First-principles data

We ran r2SCAN+rVV10 on the reaction GaMe3 → C3H8Ga* + H* (by C-H scission, with the H going to the surface's N; GaMe3 = trimethylgallium) on TiN (100), bare (1.16 nm² surface unit cell) and found that its H–N bond length of the newly formed bond in the product is 1.06 Å.